At the DFT-HSE06 level, F-43m GaAs(110) on F-43m GaP(110) shows a valence offset (film less substrate) of 0.58 eV.